Simulation summary

Crystal, Space group, Case, Functional, Remark, Result
GeSi₂, No. 119, -, PBEsol, -, elastic Debye temperature 496.8 K
MgPd₂Zr, No. 225, -, r2SCAN, -, density of states within about 0.2 eV of the Fermi level 0.591 states/eV per atom
Hf₂S, No. 194, "(0001) biaxial strain, ε = -0.75%", r2SCAN, doubtful, density of states within about 0.2 eV of the Fermi level 0.448 states/eV per atom
HfSr₂Se₄, No. 55, -, r2SCAN, -, hole mass (harmonic mean over directions) 0.501 m_e
Ga₄N₃As, No. 25, -, PBEsol, -, energy of formation -0.3 eV/atom
Sr3PdAs4, Immm, -, r2SCAN, -, volume 27 Å³/atom
W₂V₃Nb, No. 156, -, AM05, doubtful: it includes the strain energy of another functional's geometry, energy of mixing from V2W and Nb2W in the P-3m1 structure 29.34 meV/atom
PdNiCo₄Y₆, No. 139, -, PBEsol+SOC, doubtful: it includes the strain energy of another functional's geometry, energy of mixing from Y3Co2Ni and Y3Co2Pd in the P4/mmm structure 4.790 meV/atom